Simulation summary

RPBE ΔSCF on r2SCAN+rVV10 geometries run on bare Ni(111) slab, surface Ni atom (bonded to 9 Ni, and to Cl of the adsorbate; level with the adsorbate-free surface's top heavy atom; one of 7 alike) beside the adsorbed product of the step MoCl5 → MoCl4* + Cl*, surface coverage 1.20 nm⁻² (remark: its lab check passed, but had no case like this; its calibration, in a metal, may not carry over; the product may have lower forms; about the mean of a spin-split line) finished: Ni 2p3/2 core-level binding energy (CLBE, Fermi-level reference, aligned to one measured peak) = 851.64 eV